Simulation summary

LaCrSbO6 (space group No. 9)
functional: r2SCAN+U
formation enthalpy: -2.5 eV atom⁻¹

Cr2GeTeO8 (space group Cmmm)
functional: r2SCAN+U
formation enthalpy: -1.9 eV atom⁻¹